Simulation summary

Calculations on a free-standing (111) slab of monoclinic (P21/c) HfO$_2$ with 6 cation layers (bare, defects per 49 Å²: 2 Al on Hf and 1 V_O, dopant position: middle layers) with r²SCAN on r²SCAN+rVV10 geometries (remark: not checked against measurements) yield a dissolution energy of α-Al₂O₃ in the host, with monoclinic HfO$_2$ expelled of 1.568 eV per Al and a magnitude of the change in the vacuum-level step ΔE$_{vac}$ due to doping of 0.48 eV.